DFT results

## La₂FeRhGe₄ (space group Amm2, #38)
vdW-DF2 results
remark: doubtful: the average over energy may be far from the value at the Fermi level itself, and can even change the other way
density of states within about 0.2 eV of the Fermi level: 0.483 states/eV per atom

## C₁₆H₁₁IO (space group P1, #1), at 1 GPa
r²SCAN+D3(BJ) results
mean electron mass: 2.52 electron masses

## Hf₂GaSi₂ (space group Immm, #71)
DFT-r2SCAN results
density of states within about 0.2 eV of the Fermi level: 0.401 states/eV per atom

## RuBi2 (space group Pnnm)
PET-OMat-S (machine-learned potential) results
shear modulus (Hill average): 52.04 GPa
Young's modulus (Hill average): 131.1 GPa
energy relative to the C2/m structure: -23.57 meV/atom
Poisson's ratio (Hill average): 0.259
longitudinal speed of sound in a polycrystal: 3.709 km/s
transverse speed of sound in a polycrystal: 2.115 km/s

## InAgO (space group Cmme, #67)
r²SCAN+rVV10 results
remark: doubtful: it includes the strain energy of another functional's geometry
energy of formation: -0.39 eV per atom

## Ti₂SnPtSe₈ (space group P2/m, #10)
rev-vdW-DF2 results
volume: 23.1 Å³ per atom

## ZrPt₅Ag₂ (space group I4/mmm, #139)
MACE-MPA-0 (machine-learned potential) results
volume: 16.7 Å³ per atom

## In2AlP3 (space group Imm2)
DFT-r2SCAN results
density: 4.066 g/cm³
mean distance to the nearest neighbour: 2.428 Å
lattice constant a: 4.066 Å
lattice constant b: 12.20 Å
lattice constant c: 5.757 Å
mean distance from the P site to its 4 nearest neighbours: 2.493 Å

## TlFeCl₆ (space group R3̄, #148)
DFT-PBEsol results
volume: 23.2 Å³ per atom

## Ca2CN2H2 (space group P-3m1), on the lattice of Sr2CN2H2
DFT-PBEsol results
elastic Debye temperature: 432.2 K

## HgBeP (space group P6₃/mmc, #194)
DFT-HSE06 results
calculated band gap: 0.00 eV

## InHgGaF₆ (space group P312, #149)
PET-MAD-S 1.6 (machine-learned potential) results
remark: without LO-TO splitting
top optical phonon: 507 cm⁻¹

## Ba₂WTiO₆ (space group Fm3̄m, #225)
r²SCAN+rVV10 results
energy of formation: -3.10 eV per atom

## FeCo₂Ir₂ZnGa₂ (space group P4mm, #99)
DFT-r2SCAN results
lattice constant a: 4.163 Å
lattice constant c: 5.820 Å
density: 12.56 g/cm³
mean distance to the nearest neighbour: 2.497 Å

## SrCr₂O₅ (space group P2₁/m, #11)
DFT-r2SCAN results
largest spin moment on one atom: 1.606 μB

## Ni₂Se₃ (space group Cmcm, #63)
DFT-r2SCAN results
remark: doubtful
hole mass (harmonic mean over directions): 2.627 m_e